We ran PBEsol on Zr2MoRh (space group Fm-3m) and found that its average volume per atom is 17.4 Å3/atom.